First-principles data

bare TiN(100) versus amorphous SiO2 with 4.1 OH per nm², initial uptake of tetrakis(dimethylamido)molybdenum after the inhibitor (dimethylamino)trimethylsilane (100 Pa; a layer with a one-molecule gap in each cell wherever it stays), partial pressure of the precursor: 10 Pa | transition-state theory on rev-vdW-DF2//r²SCAN+rVV10 (no better than guessing on published processes) (remark: this method missed its lab check on sticking probabilities; first steps on ideal surfaces, not a film's selectivity; one patch of a glass that a learned potential made; the slab has a lower form; this approach missed its lab check on selectivity; uptake on SiO2 is rough; uptake on TiN(100) may be too high) | log10 of the uptake rate on TiN(100) over that on SiO2 at 150 °C: 15.7 | log10 of the uptake rate on TiN(100) over that on SiO2 at 250 °C: 14.4